| compound | symmetry | case | method | remark | result |
|---|---|---|---|---|---|
| TiW3 | Cmmm | (010) surface, 6.7 Å film | GGA-PBEsol | - | average DOS within approximately ±0.2 eV of the Fermi level 1.127 states/eV per atom |
| molybdenum(0 0 1) surface | - | film 7.9 angstroms in thickness | GGA-PBE | - | average DOS within approximately ±0.2 eV of the Fermi level 1.434 states/eV per atom |
| orthorhombic MoTaC₂ | Imm2 | - | r²SCAN | - | average DOS within approximately ±0.2 eV of the Fermi level 0.569 states/eV per atom; average Fermi velocity 3.405 10⁵ m/s |
| Cu₅Au | - | thin (001)-oriented layer, around 13 Å thick, {111} surface in the parent cubic setting, substitutional Mg on the outermost Cu sites | DFT-LDA | - | average DOS within approximately ±0.2 eV of the Fermi level 0.353 states/eV per atom |
| monoclinic Bi₂In₂Ni₃(0 0 1) surface | C2/m | film 10.4 angstroms in thickness | GGA-PBE | - | average DOS within approximately ±0.2 eV of the Fermi level 0.673 states/eV per atom |
| orthorhombic ordered TiSi₀.₅Ge₀.₅(1 0 0) surface | Pmn2₁ | film 3.7 angstroms in thickness | r²SCAN | - | average DOS within approximately ±0.2 eV of the Fermi level 0.702 states/eV per atom |
| gamma-Ni₃Mo(1 0 0) surface | - | film 4.1 angstroms in thickness | PW91 | - | average DOS within approximately ±0.2 eV of the Fermi level 0.795 states/eV per atom |
| cubic CoSr₂H₆(1 1 1) surface | Fm-3m | film 4.3 angstroms in thickness | GGA-PBEsol | - | average DOS within approximately ±0.2 eV of the Fermi level 0.363 states/eV per atom |
| δ-WN | P-6m2 | (11-20) surface, 8.6 Å film | GGA-PBE | - | average DOS within approximately ±0.2 eV of the Fermi level 0.516 states/eV per atom |
| cubic copper monotelluride | Fm-3m | - | r²SCAN | - | average DOS within approximately ±0.2 eV of the Fermi level 0.461 states/eV per atom; average Fermi velocity 9.997 10⁵ m/s |
| orthorhombic Mo₂W(0 0 1) surface | Fmmm | film 20.0 angstroms in thickness | GGA-PBE | - | average DOS within approximately ±0.2 eV of the Fermi level 0.716 states/eV per atom |
| orthorhombic NiFeB₂ | Amm2 | - | GGA-PBE | - | average DOS within approximately ±0.2 eV of the Fermi level 0.391 states/eV per atom; average Fermi velocity 3.453 10⁵ m/s; degree of spin polarisation around E_F 10.01 %; maximum site-projected spin moment 1.196 μ_B |
| HfTiSiGe | Pm | (010) surface, 12.9 Å film | GGA-PBEsol | - | average DOS within approximately ±0.2 eV of the Fermi level 0.443 states/eV per atom |
| cubic MgNi(1 1 0) surface | Pm-3m | film 12.8 angstroms in thickness | DFT-LDA | - | average DOS within approximately ±0.2 eV of the Fermi level 0.530 states/eV per atom |
| CsCl-type RuZr(1 1 0) surface | - | film 4.6 angstroms in thickness | DFT-LDA | - | average DOS within approximately ±0.2 eV of the Fermi level 0.685 states/eV per atom |
| CuAl2-type NiTa₂ | - | - | DFT-LDA | - | average DOS within approximately ±0.2 eV of the Fermi level 1.014 states/eV per atom |
| rhombohedral ordered Hf₀.₅Zr₀.₅C(10-10) surface | R-3m | film 5.7 angstroms in thickness | PW91 | - | average DOS within approximately ±0.2 eV of the Fermi level 0.650 states/eV per atom |
| hexagonal CuAl(11-20) surface | P-6m2 | film 8.3 angstroms in thickness | DFT-LDA | - | average DOS within approximately ±0.2 eV of the Fermi level 0.361 states/eV per atom |
| tetragonal Au₂MnBa | P4/mmm | - | rVV10 | - | average DOS within approximately ±0.2 eV of the Fermi level 0.642 states/eV per atom; average Fermi velocity 4.762 10⁵ m/s; degree of spin polarisation around E_F -42.32 %; maximum site-projected spin moment 3.899 μ_B |
| tetragonal cupric oxide(1 0 1) surface | P4₂/mmc | film 10.1 angstroms in thickness | PBE+D3(BJ) | - | average DOS within approximately ±0.2 eV of the Fermi level 0.604 states/eV per atom |
| rhombohedral B₂CTe | R3m | 2D sheet, 4-layer-thick film | GGA-PBEsol | - | average DOS within approximately ±0.2 eV of the Fermi level 0.225 states/eV per atom |
| fluorite-type In₂Au | - | - | WC | - | average DOS within approximately ±0.2 eV of the Fermi level 0.350 states/eV per atom; average Fermi velocity 11.60 10⁵ m/s |
| hexagonal ZnMnO₂(11-20) surface | P-6m2 | film 7.1 angstroms in thickness | WC | not the ground state | average DOS within approximately ±0.2 eV of the Fermi level 0.135 states/eV per atom; degree of spin polarisation around E_F 74.58 %; maximum site-projected spin moment 4.611 μ_B |
| B32 ZnLi | - | - | PBE+D3(BJ) | - | average DOS within approximately ±0.2 eV of the Fermi level 0.316 states/eV per atom; average Fermi velocity 9.937 10⁵ m/s |